First-principles data

1. BaSc2S3 in P-3m1, trigonal: r2SCAN plasma frequency 4.03 eV, rms Fermi velocity 5.44 ×10⁵ m/s, resistivity times mean free path 18.2 ×10⁻¹⁶ Ω m², lowest plasma frequency 3.64 eV, highest plasma frequency 4.21 eV, resistivity times mean free path along best axis 16.4 ×10⁻¹⁶ Ω m²